| Crystal | Symmetry | Method | Result |
|---|---|---|---|
| Zn8Cu4Sc | I4/mmm | r2SCAN | small-sphere absorption in water over the 400–700 nm range 19 μm²/μm³; small-sphere absorption in water over the 700–1350 nm range 3.1 μm²/μm³ |
| K3SbO4 | P2/c | r2SCAN | electron effective mass along a direction 4° from the reciprocal axis c* 0.38 m₀; b-axis electron effective mass 0.45 m₀; me* at 4° from a 0.48 m₀ |
| NiScGe2 | Immm | r2SCAN | cell volume per atom 16.1 Å³/atom |
| V2SrRa2O8 | R3m | r2SCAN | V–O nearest-neighbor distance 1.69 Å; Sr–O nearest-neighbor distance 2.58 Å; Ra–O nearest-neighbor distance 2.68 Å |
| AuTlBr3 | Cmc21 | r²SCAN+rVV10 | hyperbolic spectral bandwidth Δ(ħω) 1.47 eV; mean imaginary part of the interband dielectric function from 800 to 2500 nm 0.12 |
| AgRbF4 | I4/mcm | r2SCAN | valence-band hole effective mass within the ab plane 4.9 m₀; c-axis hole effective mass 22 m₀ |
| Zr6SrO2F22 | P63mc | r2SCAN | electron effective mass m* 42.00 m₀ |
| PdRuSc6 | I4/mmm | r2SCAN | Sc–Pd nearest-neighbor distance 2.80 Å; Sc–Ru nearest-neighbor distance 2.80 Å; shortest Sc–Sc bond length 3.11 Å |
| CsRbAuAs | P21/m | r²SCAN+rVV10 | b-axis electron effective mass 0.26 m₀; me* at 9° from a 0.45 m₀; electron effective mass along a direction 9° from the reciprocal axis c* 0.57 m₀ |
| In3Ir2Sr3 | Cmcm | r2SCAN | formation energy -0.47 eV atom⁻¹ |
| Sc4Sb2AsSe | P2/m | r2SCAN | formation energy -1.42 eV atom⁻¹ |
| PaCe4S10 | I4/m | r2SCAN | (ρλ)_max (worst transport axis) 168 ×10⁻¹⁶ Ω m²; degree of transport spin polarisation 100 % |
| FeNa3O4 | P2/c | r²SCAN+U | magnetic moment per atom 0.00 μ_B/atom |
| Hf3VFe4 | P4/mmm | r2SCAN | density of states at the Fermi level 0.58 per eV per atom |
| PdTlRbBr4 | Pmmm | r²SCAN+rVV10 | average partial charge on rubidium by Bader partitioning 0.84 e; average partial charge on thallium by Bader partitioning 0.70 e; average partial charge on palladium by Bader partitioning 0.45 e; average partial charge on bromine by Bader partitioning -0.50 e |
| PdNi3Ca2P4 | P-4m2 | r2SCAN | Re(ε) at 633 nm -6.6; imaginary relative permittivity (2nk) at 633 nm 13 |